First-principles data

Pd_4/Si(100)-p(2×2), clean, asymmetric dimers, lowest-energy flat-lying configuration / r²SCAN+rVV10 (remark: the flat form isn't level) / minimum Pd-Pd interatomic distance in the cluster: 2.63 Å / shortest distance to a surface Si atom: 2.35 Å / cluster charge by Bader (QTAIM) partitioning: -1.65 e / net spin magnetization of the cluster by Hirshfeld partitioning: 0.0 μ_B / adhesion energy relative to the free cluster frozen in its supported geometry (positive = bound): 13.20 eV